DFT results

We ran r2SCAN on CaPtGaSn (No. 36) and found that its intraband plasma frequency is 4.38 eV, its √⟨v_F²⟩ is 7.51 ×10⁵ m/s, its ρλ is 20.2 ×10⁻¹⁶ Ω m², its ω<sub>p</sub>,min is 3.91 eV, its largest intraband plasma frequency is 5.17 eV and its ρλ product along the best axis is 14.6 ×10⁻¹⁶ Ω m².
When VCoIrZn (F-43m) is calculated with r2SCAN, the intraband plasma frequency is 2.38 eV, the √⟨v_F²⟩ is 2.65 ×10⁵ m/s and the ρλ is 23.9 ×10⁻¹⁶ Ω m².
When Ba<sub>3</sub>Au<sub>4</sub>Zn<sub>7</sub> (No. 12) is calculated with r2SCAN, the intraband plasma frequency is 3.45 eV, the √⟨v_F²⟩ is 4.99 ×10⁵ m/s, the ρλ is 22.8 ×10⁻¹⁶ Ω m², the ω<sub>p</sub>,min is 2.44 eV, the largest intraband plasma frequency is 4.29 eV and the ρλ product along the best axis is 15.8 ×10⁻¹⁶ Ω m².
When ScZr3In4 (P4/mmm) is calculated with r2SCAN, the intraband plasma frequency is 4.46 eV, the √⟨v_F²⟩ is 5.50 ×10⁵ m/s, the ρλ is 14.2 ×10⁻¹⁶ Ω m², the ω<sub>p</sub>,min is 3.19 eV, the largest intraband plasma frequency is 4.98 eV and the ρλ product along the best axis is 11.5 ×10⁻¹⁶ Ω m².
When LaNiO<sub>3</sub> (No. 62) is calculated with r²SCAN+U, the intraband plasma frequency is 2.86 eV, the √⟨v_F²⟩ is 5.31 ×10⁵ m/s, the ρλ is 34.4 ×10⁻¹⁶ Ω m², the ω<sub>p</sub>,min is 2.72 eV, the largest intraband plasma frequency is 2.97 eV and the ρλ product along the best axis is 32.6 ×10⁻¹⁶ Ω m².
When Y<sub>2</sub>Os<sub>2</sub>Ge<sub>2</sub>B (No. 12) is calculated with r2SCAN, the intraband plasma frequency is 2.77 eV, the √⟨v_F²⟩ is 3.91 ×10⁵ m/s, the ρλ is 27.6 ×10⁻¹⁶ Ω m², the ω<sub>p</sub>,min is 1.90 eV, the largest intraband plasma frequency is 3.34 eV and the ρλ product along the best axis is 20.4 ×10⁻¹⁶ Ω m².
We ran r2SCAN on Y<sub>2</sub>Ru<sub>5</sub>AlSi<sub>2</sub> (No. 127) and found that its intraband plasma frequency is 3.31 eV, its √⟨v_F²⟩ is 3.50 ×10⁵ m/s, its ρλ is 17.9 ×10⁻¹⁶ Ω m², its ω<sub>p</sub>,min is 2.40 eV, its largest intraband plasma frequency is 4.61 eV and its ρλ product along the best axis is 10.1 ×10⁻¹⁶ Ω m².
When YTeSe (No. 71) is calculated with r²SCAN+rVV10, the intraband plasma frequency is 4.16 eV, the √⟨v_F²⟩ is 10.4 ×10⁵ m/s, the ρλ is 36.9 ×10⁻¹⁶ Ω m², the ω<sub>p</sub>,min is 0.31 eV, the largest intraband plasma frequency is 6.94 eV and the ρλ product along the best axis is 15.4 ×10⁻¹⁶ Ω m².
When MnNiCu<sub>2</sub> (No. 139) is calculated with r2SCAN, the intraband plasma frequency is 6.10 eV, the √⟨v_F²⟩ is 6.61 ×10⁵ m/s, the ρλ is 9.70 ×10⁻¹⁶ Ω m², the ω<sub>p</sub>,min is 5.90 eV, the largest intraband plasma frequency is 6.49 eV and the ρλ product along the best axis is 8.73 ×10⁻¹⁶ Ω m².
We ran r2SCAN on Y<sub>3</sub>AgAl<sub>3</sub> (No. 12) and found that its intraband plasma frequency is 2.47 eV, its √⟨v_F²⟩ is 3.07 ×10⁵ m/s, its ρλ is 26.9 ×10⁻¹⁶ Ω m², its ω<sub>p</sub>,min is 1.74 eV, its largest intraband plasma frequency is 3.00 eV and its ρλ product along the best axis is 19.1 ×10⁻¹⁶ Ω m².
We ran r2SCAN on Ca<sub>3</sub>Ga<sub>2</sub>Ge<sub>2</sub> (No. 12) and found that its intraband plasma frequency is 3.13 eV, its √⟨v_F²⟩ is 5.59 ×10⁵ m/s, its ρλ is 28.9 ×10⁻¹⁶ Ω m², its ω<sub>p</sub>,min is 2.11 eV, its largest intraband plasma frequency is 4.11 eV and its ρλ product along the best axis is 18.0 ×10⁻¹⁶ Ω m².
When Ta4Nb3Mo4 (C2/m) is calculated with r2SCAN, the intraband plasma frequency is 5.80 eV, the √⟨v_F²⟩ is 5.05 ×10⁵ m/s, the ρλ is 8.09 ×10⁻¹⁶ Ω m², the ω<sub>p</sub>,min is 5.46 eV, the largest intraband plasma frequency is 6.30 eV and the ρλ product along the best axis is 7.09 ×10⁻¹⁶ Ω m².
We ran r2SCAN on Mn<sub>2</sub>PdAu (No. 47) and found that its intraband plasma frequency is 5.16 eV, its √⟨v_F²⟩ is 7.03 ×10⁵ m/s, its ρλ is 13.8 ×10⁻¹⁶ Ω m², its ω<sub>p</sub>,min is 4.15 eV, its largest intraband plasma frequency is 5.61 eV and its ρλ product along the best axis is 11.7 ×10⁻¹⁶ Ω m².
We ran r2SCAN on Cu<sub>2</sub>AuGa (No. 59) and found that its intraband plasma frequency is 7.68 eV, its √⟨v_F²⟩ is 10.2 ×10⁵ m/s, its ρλ is 8.93 ×10⁻¹⁶ Ω m², its ω<sub>p</sub>,min is 6.94 eV, its largest intraband plasma frequency is 8.51 eV and its ρλ product along the best axis is 7.63 ×10⁻¹⁶ Ω m².
When TiNbCu2Sn4 (P4mm) is calculated with r2SCAN, the intraband plasma frequency is 2.38 eV, the √⟨v_F²⟩ is 3.64 ×10⁵ m/s, the ρλ is 33.8 ×10⁻¹⁶ Ω m², the ω<sub>p</sub>,min is 1.68 eV, the largest intraband plasma frequency is 2.67 eV and the ρλ product along the best axis is 27.6 ×10⁻¹⁶ Ω m².
When UPdGe (No. 62) is calculated with r2SCAN, the intraband plasma frequency is 1.22 eV, the √⟨v_F²⟩ is 1.41 ×10⁵ m/s, the ρλ is 51.1 ×10⁻¹⁶ Ω m², the ω<sub>p</sub>,min is 0.96 eV, the largest intraband plasma frequency is 1.56 eV and the ρλ product along the best axis is 32.4 ×10⁻¹⁶ Ω m².
We ran r2SCAN on Sc3Pt4 (R-3) and found that its intraband plasma frequency is 3.07 eV, its √⟨v_F²⟩ is 4.04 ×10⁵ m/s, its ρλ is 22.6 ×10⁻¹⁶ Ω m², its ω<sub>p</sub>,min is 2.98 eV, its largest intraband plasma frequency is 3.11 eV and its ρλ product along the best axis is 22.5 ×10⁻¹⁶ Ω m².
When Ca<sub>2</sub>MgPd<sub>2</sub>Ga<sub>5</sub> (No. 127) is calculated with r2SCAN, the intraband plasma frequency is 4.30 eV, the √⟨v_F²⟩ is 6.06 ×10⁵ m/s, the ρλ is 17.9 ×10⁻¹⁶ Ω m², the ω<sub>p</sub>,min is 3.90 eV, the largest intraband plasma frequency is 5.00 eV and the ρλ product along the best axis is 13.0 ×10⁻¹⁶ Ω m².
We ran r2SCAN on VRu5Ga4 (P4/mmm) and found that its intraband plasma frequency is 5.14 eV, its √⟨v_F²⟩ is 4.71 ×10⁵ m/s, its ρλ is 10.9 ×10⁻¹⁶ Ω m², its ω<sub>p</sub>,min is 2.76 eV, its largest intraband plasma frequency is 5.98 eV and its ρλ product along the best axis is 8.16 ×10⁻¹⁶ Ω m².
We ran r2SCAN on CaY4Se5 (I4/m) and found that its intraband plasma frequency is 5.03 eV, its √⟨v_F²⟩ is 7.37 ×10⁵ m/s, its ρλ is 15.2 ×10⁻¹⁶ Ω m², its ω<sub>p</sub>,min is 4.67 eV, its largest intraband plasma frequency is 5.69 eV and its ρλ product along the best axis is 12.5 ×10⁻¹⁶ Ω m².
We ran r2SCAN on YNi<sub>2</sub>GeSi (No. 107) and found that its intraband plasma frequency is 4.92 eV, its √⟨v_F²⟩ is 4.77 ×10⁵ m/s, its ρλ is 10.8 ×10⁻¹⁶ Ω m², its ω<sub>p</sub>,min is 4.46 eV, its largest intraband plasma frequency is 5.73 eV and its ρλ product along the best axis is 8.88 ×10⁻¹⁶ Ω m².
We ran r2SCAN on CaSc<sub>3</sub>Zr<sub>2</sub>N<sub>6</sub> (No. 12) and found that its intraband plasma frequency is 3.88 eV, its √⟨v_F²⟩ is 7.03 ×10⁵ m/s, its ρλ is 24.0 ×10⁻¹⁶ Ω m², its ω<sub>p</sub>,min is 3.04 eV, its largest intraband plasma frequency is 4.32 eV and its ρλ product along the best axis is 19.9 ×10⁻¹⁶ Ω m².
When MnPt<sub>2</sub>Cu<sub>6</sub> (No. 12) is calculated with r2SCAN, the intraband plasma frequency is 4.67 eV, the √⟨v_F²⟩ is 5.73 ×10⁵ m/s, the ρλ is 13.8 ×10⁻¹⁶ Ω m², the ω<sub>p</sub>,min is 4.20 eV, the largest intraband plasma frequency is 5.39 eV and the ρλ product along the best axis is 10.7 ×10⁻¹⁶ Ω m².
When NiRh<sub>4</sub>Ir<sub>5</sub> (No. 123) is calculated with r2SCAN, the intraband plasma frequency is 8.20 eV, the √⟨v_F²⟩ is 5.83 ×10⁵ m/s, the ρλ is 4.51 ×10⁻¹⁶ Ω m², the ω<sub>p</sub>,min is 7.26 eV, the largest intraband plasma frequency is 8.63 eV and the ρλ product along the best axis is 4.06 ×10⁻¹⁶ Ω m².
When Ba<sub>2</sub>Pt<sub>2</sub>Sn (No. 71) is calculated with r2SCAN, the intraband plasma frequency is 3.81 eV, the √⟨v_F²⟩ is 5.48 ×10⁵ m/s, the ρλ is 20.2 ×10⁻¹⁶ Ω m², the ω<sub>p</sub>,min is 1.61 eV, the largest intraband plasma frequency is 5.22 eV and the ρλ product along the best axis is 11.9 ×10⁻¹⁶ Ω m².
When VFe<sub>5</sub> (No. 123) is calculated with r2SCAN, the intraband plasma frequency is 4.42 eV, the √⟨v_F²⟩ is 4.22 ×10⁵ m/s, the ρλ is 11.8 ×10⁻¹⁶ Ω m², the ω<sub>p</sub>,min is 4.35 eV, the largest intraband plasma frequency is 4.56 eV and the ρλ product along the best axis is 10.9 ×10⁻¹⁶ Ω m².
We ran r2SCAN on La<sub>2</sub>Pt<sub>2</sub>Ga (No. 15) and found that its intraband plasma frequency is 2.63 eV, its √⟨v_F²⟩ is 3.20 ×10⁵ m/s, its ρλ is 23.9 ×10⁻¹⁶ Ω m², its ω<sub>p</sub>,min is 2.49 eV, its largest intraband plasma frequency is 2.87 eV and its ρλ product along the best axis is 21.7 ×10⁻¹⁶ Ω m².
When FeRuRh3 (P21/m) is calculated with r2SCAN, the intraband plasma frequency is 3.21 eV, the √⟨v_F²⟩ is 2.41 ×10⁵ m/s, the ρλ is 12.7 ×10⁻¹⁶ Ω m², the ω<sub>p</sub>,min is 2.74 eV, the largest intraband plasma frequency is 3.47 eV and the ρλ product along the best axis is 10.6 ×10⁻¹⁶ Ω m².
When YScAgIn (No. 216) is calculated with r2SCAN, the intraband plasma frequency is 2.97 eV, the √⟨v_F²⟩ is 3.57 ×10⁵ m/s and the ρλ is 20.6 ×10⁻¹⁶ Ω m².
We ran r2SCAN on Fe5As (Cmmm) and found that its intraband plasma frequency is 4.85 eV, its √⟨v_F²⟩ is 4.11 ×10⁵ m/s, its ρλ is 10.6 ×10⁻¹⁶ Ω m², its ω<sub>p</sub>,min is 4.42 eV, its largest intraband plasma frequency is 5.21 eV and its ρλ product along the best axis is 8.68 ×10⁻¹⁶ Ω m².
We ran r2SCAN on ScPd6Si4 (P-6m2) and found that its intraband plasma frequency is 2.92 eV, its √⟨v_F²⟩ is 3.64 ×10⁵ m/s, its ρλ is 24.3 ×10⁻¹⁶ Ω m², its ω<sub>p</sub>,min is 2.75 eV, its largest intraband plasma frequency is 3.24 eV and its ρλ product along the best axis is 18.0 ×10⁻¹⁶ Ω m².
When Zr6Co2Ir (Immm) is calculated with r2SCAN, the intraband plasma frequency is 2.11 eV, the √⟨v_F²⟩ is 1.94 ×10⁵ m/s, the ρλ is 23.3 ×10⁻¹⁶ Ω m², the ω<sub>p</sub>,min is 1.77 eV, the largest intraband plasma frequency is 2.45 eV and the ρλ product along the best axis is 17.3 ×10⁻¹⁶ Ω m².